Calculated properties

* c-BP, lanthanum-for-boron substitution, charge q = 0, with off-site relaxation of La: PBEsol (partly with r2SCAN force constants) + T-matrix (remark: not checked against measurements; from a small supercell, whose images affect the defect strongly; the force constants are rough) phonon frequency at the scattering resonance 1.5 THz
* β-Si3N4(0001) covered with NH2 (6.0 nm⁻²) and NH (6.0 nm⁻²), band of the symmetric N-H stretch of weakly hydrogen-bonded NH2 bonded to Si (7 modes per cell) at the reacting site before the step N-H* + MoF6 → N-MoF5* + HF, 1.5 nm² surface cell: rev-vdW-DF2 (remark: not checked against measurements) infrared intensity per cell for polarization perpendicular to the surface 0.2 km/mol
* MgO (Fm-3m), Zn on Mg's site, charge 0: r2SCAN avg. Bader charge (6 O sites, 2.1 Å from defect center) -1.61 e, avg. Bader charge (9 Mg sites, 3.0 Å from defect center) 1.67 e
* a-InGaZnO4, O atom (bonded to 1 In and 2 Ga; 2.13 Å from the defect) at an O vacancy (charge +2; the missing O was bonded to 3 In and 1 Ga; nearest metals In at 2.2 Å, Ga at 2.2 Å, In at 2.4 Å, In at 2.9 Å and Zn at 3.5 Å): r2SCAN (remark: such values missed their lab check; a learned potential made the glass) ¹⁷O C_Q 5.33 MHz, quadrupolar asymmetry parameter ηQ 0.46
* free-standing h-BN monolayer with one B vacancy and one C atom on its surface: RPBE-D3(0) on r2SCAN+rVV10 geometries (remark: barely checked against measurements) energy required to remove the atom from its most stable site to the free-atom state 13.05 eV
* rhombohedral InGaZnO4 (R3m) with W substituting for 25% of the In (3.1×10²¹ dopants per cm³), crystalline, Ga and Zn in distinct layers, ordered neutral dopants, lattice constants fixed at pristine r2SCAN values, SOC neglected: TASK on r2SCAN geometries (remark: the same calculation in HSE06 missed its lab check; dopant states pin the Fermi level, so the carrier count is an estimate) Fermi level position above the VBM 3.312 eV, upward shift of the absorption onset energy 0.643 eV
* β-Ga2O3 (C2/m) with Ta on 8.33% of the Ga sites (3.2×10²¹ cm⁻³), periodic array of neutral dopants, site beside 6 O, at the undoped r2SCAN lattice, no spin-orbit coupling: HSE06 on r2SCAN geometries (remark: not checked against measurements; dopant states pin the Fermi level, so the carrier count is an estimate) VBM shift upon doping, with host-core alignment -0.147 eV, unfolded spectral weight of the valence band maximum 95 %, Ta character at the top of the valence band 0.2 %, valence band edge spin splitting (minority minus majority) 0.005 eV, CBM shift upon doping, with host-core alignment -0.017 eV, Bloch character retained by the conduction band edge 68 %
* NiSi(010) (clean surface, Pnma indexing, b = shortest axis), surface Ni atom (bonded to 4 Si, and to I of the adsorbate; level with the adsorbate-free surface's top heavy atom; one of 4 alike) beside reacted SiI4 (split into I2Si (on Ni and Si) and 2 × I (on Ni and Si)), coverage 0.89 × 10¹⁴ cm⁻²: RPBE ΔSCF on r2SCAN+rVV10 geometries (remark: its lab check passed, but had no case like this; the thin slab distorts; the surface is metastable, as it has a lower form; its calibration, in a metal, may not carry over; other products may be lower) Ni 2p3/2 binding energy (referenced to the Fermi level, calibrated to one measured line) 852.83 eV
* second transition state in the aqueous cleavage of the B-O bond of [B(OH)3-OSiH3]⁻ (a cluster model of borosilicate glass) by H3PO4, 3 further explicit waters, etchant at 1 mol/L, dissociative path; at this point: B-O forms: ωB97M-V/SMD//B3LYP-D4 central B atomic charge (IAO) 0.90 e, intrinsic atomic orbital (IAO) charge of the departing oxygen -0.90 e, forming-bond B–O Wiberg index 0.35
* polar orthorhombic (Pca21) ZrO2 with Ce on 6.25% of the cation sites, (001) film at -2% biaxial strain, one quasi-random Zr30Ce2O64 cell, uniform polarization reversal with oxygen crossing the cation planes, through Pbcm: r2SCAN (remark: not checked against measurements) switching barrier Eb 123.9 meV per formula unit, energy offset of the reversed-polarization state from the starting state, without dopant migration -0.1 meV per formula unit, c-axis spontaneous polarization, half the polarization change on switching 67.6 μC/cm2
* reaction C6H6* → cyclo[CCHCHCHCHCH]* + H* on N/Ti-terminated TiN(100): harmonic transition-state theory on optB88-vdW//rev-vdW-DF2 (remark: the same calculation in rev-vdW-DF2 missed its lab check on barriers) log10 kf(200 °C) in s⁻¹ -3.6, log10 kf(300 °C) in s⁻¹ -0.8, log10 kf(400 °C) in s⁻¹ 1.2, base-10 logarithm of the per-site reverse rate constant in s⁻¹ at 300 °C and unit coverages 7.3, log10 of the reactive uptake coefficient per gas-surface collision at T = 300 °C -9.7
* water-induced silicon–nitrogen bond rupture in a cluster model of polysilazane or hydrogen-rich nitride, SiH3-NHSiH3, in aqueous media, associative pathway in pure water, 3 extra explicit H2O: ωB97M-V/C-PCM//B3LYP-D4 (remark: this method missed its lab check; a structure keeps a stray imaginary mode) Gibbs energy of the third transition state relative to the separated reactants (Si-N breaks and Si-O breaks, 25 °C) 91.8 kJ/mol
* MgNi6Ge6 (P6/mmm), r2SCAN structure: PBEsol Sharvin conductance per unit area through the (0001) plane 0.827 ×10¹⁵ S/m², Sharvin conductance per unit area through the (10-10) plane 0.453 ×10¹⁵ S/m², Sharvin conductance per unit area through the (11-20) plane 0.453 ×10¹⁵ S/m², Sharvin conductance per unit area through the (10-11) plane 0.564 ×10¹⁵ S/m²
* 5-coordinated surface site of GaF3 (01-12), reaction Ga* + F* + Al(CH3)3(g) → Ga(CH3)* + AlF(CH3)2(g) at a top Ga atom (originally bonded to 5 F), 2.01 nm² supercell: ωB97M-V//r2SCAN+rVV10 (remark: not checked against measurements; a state may be metastable) reaction energy for uptake of the ligand -0.63 eV
* polar orthorhombic (Pca21) HfO2 with Y on 12.5% of the cation sites, Ge on 6.25% of the cation sites and compensating vacancies on 3.12% of the O sites, stress-free, one quasi-random Hf26Y4Ge2O62 cell: r2SCAN+rVV10 V per cation 33.72 Å3, average anion off-centering along the polar direction, relative to the fluorite sites 0.241 angstrom
* pristine Cu(111), tetrakis(dimethylamido)titanium adsorbed, A = 0.88 nm², P = 10 Pa: transition-state theory on rev-vdW-DF2//r2SCAN+rVV10 (remark: this method missed its lab check on desorption; crowded by its periodic images) base-10 logarithm of the equilibrium fractional coverage of the intact adsorbate at 250 °C, without reactions -8.9
* cubic AlPt (P213), antisite aluminum on the platinum sublattice: RPBE + dilute-defect thermodynamics (remark: not checked against measurements) apparent defect formation energy at 300 °C, stoichiometric composition 2.16 eV, E_f^eff (300 °C, 0.2 at.% excess Al) 0.00 eV, E_f^eff (300 °C, 0.2 at.% excess Pt) 3.56 eV
* pristine Ru(0001), RuO4 adsorbed on a full inhibitor layer of butylphosphonic acid (bound by BuPO3H2 → PC4H10O3* + ½ H2; 5.7 per nm²), surface cell area 1.57 nm²: r2SCAN+rVV10 (remark: the adsorbed precursor is ionized, so this holds only at about one per cell; the reference layer relaxed to a lower form) d_min(O_molecule–H_inhibitor) 2.33 angstrom, height of the precursor's Ru relative to the undisturbed layer's topmost non-H atom 0.5 angstrom, Bader charge of the adsorbate -0.61 e
* Mo3Si (Pm-3n), (100) surface, outer planes as cut: Mo/Mo2Si/Mo/Mo2Si at depths of 0.0/1.2/2.4/3.7 Å: rev-vdW-DF2 (remark: not checked against measurements) surface energy γ (at mid-range chemical potentials) 3.2 J/m^2, surface energy γ (Si-poor limit) 3.2 J/m^2, surface energy γ (Si-rich limit) 3.2 J/m^2
* a-Ga2O3, O atom (neighbours Ga at 1.85 Å (which has 4 O), Ga at 1.88 Å (4 O), Ga at 1.92 Å (4 O); 3.63 Å from the defect) at an O vacancy holding one H (charge 0; as H on metal; the missing O was bonded to 3 Ga; nearest metals Ga at 1.7 Å, Ga at 1.9 Å, Ga at 2.1 Å, Ga at 2.8 Å and Ga at 3.1 Å): r2SCAN (remark: not checked against measurements; a learned potential made the glass; this form is never the stable one in HSE06) one-third of the trace of the ¹⁷O hyperfine tensor -116 MHz, ¹⁷O HFC tensor principal value of least magnitude -105 MHz, intermediate-magnitude principal value of the ¹⁷O hyperfine tensor -106 MHz, largest-magnitude principal value of the ¹⁷O hyperfine tensor -138 MHz
* corundum (Al2O3), ruthenium-for-aluminum substitution, charge state -1, free-carrier scattering neglected, defect concentration 1 × 10²⁰ cm⁻³, directionally averaged: PBEsol (partly with r2SCAN force constants) + T-matrix and Boltzmann transport (remark: the same calculation in r2SCAN missed its lab check on dopants that give free carriers; the defect's scattering is probably a little low) lattice thermal conductivity κL at 200 K 44.5 W m⁻¹ K⁻¹, lattice thermal conductivity κL at 400 K 20.4 W m⁻¹ K⁻¹, lattice thermal conductivity κL at 600 K 13.9 W m⁻¹ K⁻¹
* wurtzite OZn (P63mc), titanium–vacancy pair moving on the zinc sublattice, path: the lowest for long-range travel within one plane, charge 0: HSE06 (remark: a rival form or path lies close; not checked against measurements) ΔVm (> 0 if the migration barrier rises under compression) -7.7 Å3, biaxial strain sensitivity of the activation energy for migration, (001) plane, tension positive 145 meV/%, min. dE_m/dε over orientations (uniaxial stress ∥ [100], tensile ε > 0) -11 meV/%, largest (most positive) strain coefficient of the migration energy among orientations, under uniaxial tension along [100] 105 meV/%
* decomposition of surface-bound W(CO) to W* and CO* on Si-terminated tetragonal WSi2 (112): r2SCAN+rVV10//rev-vdW-DF2 (remark: this method puts whole depositions too far uphill) reaction energy with each species adsorbed separately 1.52 eV
* free-standing Hf0.5Zr0.5O2 slab (parent phase: tetragonal P42/nmc, orientation: (100), cation layers: 8), indexing cell: 3.6 × 3.6 × 5.2 Å, cation order: alternating Hf/Zr planes, H2O coverage: 3 per 37 Å² cell on each face: r2SCAN+rVV10 (remark: this method missed its lab check; it may have no barrier to the lower form; rough, as the bare film leaves this phase; only metastable) energy of adsorption on the initially bare film, per H2O (negative when energetically favoured) -1.363 eV